antipolar o-HfO2 (211) film (Pbca, freestanding, 5 cation layers thick), orientation given for a 10.0 × 5.2 × 5.0 Å bulk cell, each surface carrying 3 adsorbed HF per 89 Å² by r²SCAN on r²SCAN+rVV10 geometries (remark: not checked against measurements; sensitive to the arrangement of H) → absolute vacuum-level difference between the two surfaces 0.00 eV
free-standing 4-cation-layer (0001) slab of hexagonal P-3m1 La2O3, 3 O→NH substitutions per face per 53 Å² cell, 2×2, hkl relative to a 3.9 Å × 3.9 Å × 6.1 Å cell by r²SCAN+rVV10 (remark: not checked against measurements; sensitive to the arrangement of H) → absolute vacuum-level difference between the two surfaces 0.00 eV, ionization potential change ΔI compared with the bare slab (bulk valence band top to vacuum level, both faces averaged) -0.20 eV